Calculated properties

amorphous Ga-Zn-O with Ga:Zn = 1:1, Zn atom (bonded to 5 O; 2.46 Å from the defect) at interstitial H (charge -1; as a hydroxyl; nearest metals Zn at 2.2 Å, Ga at 2.5 Å, Zn at 2.5 Å, Zn at 2.7 Å and Ga at 3.0 Å) by LAK on r²SCAN geometries (remark: such values missed their lab check; a learned potential made the glass; metals trap two of the electrons) → C_Q (e²qQ/h) of ⁶⁷Zn 13.0 MHz
amorphous Ga-Zn-O with Ga:Zn = 1:5, Zn atom (bonded to 4 O at 1.97 to 2.09 Å), pristine structure from quench run 4 by LAK on r²SCAN geometries (remark: such values missed their lab check; a learned potential made the glass; the sign means little, as η is near 1) → C_Q (e²qQ/h) of ⁶⁷Zn -17.7 MHz
amorphous In-Zn-O with In:Zn = 1:5, Zn atom (bonded to 4 O; 3.68 Å from the defect) at interstitial H (charge -1; as H on metal; nearest metals Zn at 1.6 Å, Zn at 1.8 Å, Zn at 2.2 Å, Zn at 3.3 Å and Zn at 3.3 Å) by r²SCAN (remark: such values missed their lab check; a learned potential made the glass; usually not the lowest form at this charge; includes a lasting rearrangement of the glass) → C_Q (e²qQ/h) of ⁶⁷Zn 24.3 MHz, electric-field-gradient (EFG) asymmetry η 0.31
amorphous Ga-Zn-O with Ga:Zn = 1:2, Zn atom (with a share of the trapped electrons; neighbours O at 1.93, 1.95 and 2.47 Å; nearest metal Zn at 2.51 Å; 1.41 Å from the defect) at an O vacancy (charge 0; the missing O was bonded to 1 Ga and 3 Zn; nearest metals Zn at 1.4 Å, Zn at 1.8 Å, Zn at 1.8 Å, Ga at 3.2 Å and Zn at 3.2 Å) by LAK on r²SCAN geometries (remark: such values missed their lab check; a learned potential made the glass; includes a lasting rearrangement of the glass) → C_Q (e²qQ/h) of ⁶⁷Zn 38.8 MHz, electric-field-gradient (EFG) asymmetry η 0.43
amorphous In-Ga-Zn-O (In:Ga:Zn = 2:1:2), Zn atom (bonded to 4 O; 2.75 Å from the defect) at an O vacancy (charge +2; the missing O was bonded to 3 In and 1 Zn; nearest metals Zn at 2.0 Å, In at 2.2 Å, In at 2.6 Å, Zn at 2.8 Å and In at 3.2 Å) by HSE06 on r²SCAN geometries (remark: such values missed their lab check; a learned potential made the glass) → C_Q (e²qQ/h) of ⁶⁷Zn -27.6 MHz
amorphous In-Zn-O with In:Zn = 2:1, Zn atom (bonded to 4 O; 3.79 Å from the defect) at an O vacancy holding one H (charge +1; as H on metal; the missing O was bonded to 2 In and 1 Zn; nearest metals Zn at 1.8 Å, In at 2.1 Å, In at 2.6 Å, In at 3.7 Å and Zn at 3.8 Å) by LAK on r²SCAN geometries (remark: such values missed their lab check; a learned potential made the glass; includes a lasting rearrangement of the glass) → C_Q (e²qQ/h) of ⁶⁷Zn 38.1 MHz
amorphous In-Ga-Zn-O (In:Ga:Zn = 1:4:1), Zn atom (bonded to 5 O; 3.70 Å from the defect) at interstitial H (charge -1; as a hydroxyl; nearest metals Ga at 2.5 Å, Ga at 2.6 Å, In at 2.8 Å, Ga at 2.8 Å and Ga at 3.6 Å) by HSE06 on r²SCAN geometries (remark: such values missed their lab check; a learned potential made the glass; metals trap two of the electrons, and in HSE06 such forms are almost never as stable as charge +1) → C_Q (e²qQ/h) of ⁶⁷Zn -17.8 MHz
amorphous In-Ga-Zn-O (In:Ga:Zn = 1:2:1), Zn atom (neighbours O at 1.83, 1.86 and 1.90 Å; nearest metal Ga at 3.10 Å; 2.39 Å from the defect) at an O vacancy (charge +2; the missing O was bonded to 1 In, 1 Ga and 1 Zn; nearest metals Zn at 2.4 Å, Ga at 2.8 Å, In at 2.9 Å, Ga at 3.1 Å and Ga at 3.2 Å) by r²SCAN (remark: such values missed their lab check; a learned potential made the glass) → C_Q (e²qQ/h) of ⁶⁷Zn 59.3 MHz, electric-field-gradient (EFG) asymmetry η 0.27